Formula, Symmetry, System, Method, Remark, Result
Fe2IrRh6, C2/m, "(001) surface, 6.4 Å film", PBEsol+DMFT, -, highest long-lived on-site d-electron moment in the paramagnetic (PM) phase 2.756 μ_B; max. d-shell μ_inst 2.953 μ_B
ScMnPt₂, P4/mmm, -, PBEsol+DMFT, -, highest long-lived on-site d-electron moment in the paramagnetic (PM) phase 3.711 μ_B; max. d-shell μ_inst 3.831 μ_B
Ni₄Si, I4/m, -, PBEsol+DMFT, -, highest long-lived on-site d-electron moment in the paramagnetic (PM) phase 0.119 μ_B; max. d-shell μ_inst 0.999 μ_B; quasiparticle mass enhancement 1/Z 1.534
NbCo₃, -, "(0001)-cut slab, thickness t ≈ 14 Å", PBEsol+DMFT, -, highest long-lived on-site d-electron moment in the paramagnetic (PM) phase 0.547 μ_B; max. d-shell μ_inst 1.766 μ_B; quasiparticle mass enhancement 1/Z 1.697
YMnB₄, Pbam, "substitutional Ti impurity at the Mn site, 1 of 8 replaced", PBEsol+DMFT, -, highest long-lived on-site d-electron moment in the paramagnetic (PM) phase 0.746 μ_B; max. d-shell μ_inst 2.026 μ_B
B2 CoGa, -, "substitutional As impurity at the Ga site, 1 of 16 replaced", PBEsol+DMFT, -, highest long-lived on-site d-electron moment in the paramagnetic (PM) phase 0.269 μ_B; max. d-shell μ_inst 1.373 μ_B
L12 NbRu₃, -, "substitutional Zr impurity at the Nb site, doped with 11.1% zirconium", PBEsol+DMFT, -, highest long-lived on-site d-electron moment in the paramagnetic (PM) phase 0.170 μ_B; max. d-shell μ_inst 1.705 μ_B
Nb₃S₄, P6₃/m, -, PBEsol+DMFT, -, highest long-lived on-site d-electron moment in the paramagnetic (PM) phase 0.104 μ_B; max. d-shell μ_inst 1.657 μ_B
VCrPt2, P4/mmm, -, PBEsol+DMFT, -, highest long-lived on-site d-electron moment in the paramagnetic (PM) phase 1.469 μ_B; max. d-shell μ_inst 2.515 μ_B; quasiparticle mass enhancement 1/Z 2.348
LaCoN₃, C2/m, "neutral vacancy on the N sublattice (site 1 of 3), calculated in a cell of 30 atoms", PBEsol+DMFT, -, highest long-lived on-site d-electron moment in the paramagnetic (PM) phase 0.844 μ_B; max. d-shell μ_inst 1.583 μ_B
ScMnGe, P4/nmm, "(100) surface, 9.5 Å film", PBEsol+DMFT, -, highest long-lived on-site d-electron moment in the paramagnetic (PM) phase 2.953 μ_B; max. d-shell μ_inst 3.231 μ_B
Cu2Cr3SbS8, R-3m, "Fe substituting for Cu, 1 in 4", PBEsol+DMFT, -, highest long-lived on-site d-electron moment in the paramagnetic (PM) phase 2.977 μ_B; max. d-shell μ_inst 3.233 μ_B
CrMn2Ni, Fm-3m, "Au substituting for Ni, 1 in 8", PBEsol+DMFT, -, highest long-lived on-site d-electron moment in the paramagnetic (PM) phase 2.153 μ_B; max. d-shell μ_inst 2.818 μ_B
A15 Nb₃Ir, -, -, PBEsol+DMFT, -, highest long-lived on-site d-electron moment in the paramagnetic (PM) phase 0.044 μ_B; max. d-shell μ_inst 1.719 μ_B
OsFeP₂, Pmc2₁, -, PBEsol+DMFT, -, highest long-lived on-site d-electron moment in the paramagnetic (PM) phase 0.148 μ_B; max. d-shell μ_inst 1.594 μ_B; quasiparticle mass enhancement 1/Z 1.249
Ta2RuFe3, P63/mmc, -, PBEsol+DMFT, -, highest long-lived on-site d-electron moment in the paramagnetic (PM) phase 0.711 μ_B; max. d-shell μ_inst 1.975 μ_B
(010) VGaO₃ surface, Cmcm, thickness t = 6.0 Å, PBEsol+DMFT, not the ground state, highest long-lived on-site d-electron moment in the paramagnetic (PM) phase 1.944 μ_B; max. d-shell μ_inst 2.126 μ_B
MnGa5, I4/mcm, "Ge substituting for Ga (9-fold site), 1 in 20", PBEsol+DMFT, -, highest long-lived on-site d-electron moment in the paramagnetic (PM) phase 2.077 μ_B; max. d-shell μ_inst 2.678 μ_B
Co4Ga3Sn, R-3m, "neutral Co-on-Ga antisite (8-fold site), 32-atom cell", PBEsol+DMFT, -, highest long-lived on-site d-electron moment in the paramagnetic (PM) phase 1.773 μ_B; max. d-shell μ_inst 1.936 μ_B
(110) half-Heusler TaCoSn surface, -, thickness t = 4.2 Å, PBEsol+DMFT, -, highest long-lived on-site d-electron moment in the paramagnetic (PM) phase 0.107 μ_B; max. d-shell μ_inst 1.417 μ_B; quasiparticle mass enhancement 1/Z 1.102
CoNi₂Zn, P4/mmm, -, PBEsol+DMFT, -, highest long-lived on-site d-electron moment in the paramagnetic (PM) phase 1.189 μ_B; max. d-shell μ_inst 1.715 μ_B; quasiparticle mass enhancement 1/Z 2.674
La₄Ni₃CO₇, C2, middle impurity pair, PBEsol+DMFT, -, highest long-lived on-site d-electron moment in the paramagnetic (PM) phase 0.703 μ_B; max. d-shell μ_inst 1.076 μ_B
ZrS3, P21/m, "Fe substituting for S (site 1 of 3), 4.17% Fe", PBEsol+DMFT, -, highest long-lived on-site d-electron moment in the paramagnetic (PM) phase 2.307 μ_B; max. d-shell μ_inst 2.578 μ_B
Co3Cu3S8, R-3m, -, PBEsol+DMFT, -, highest long-lived on-site d-electron moment in the paramagnetic (PM) phase 0.100 μ_B; max. d-shell μ_inst 1.319 μ_B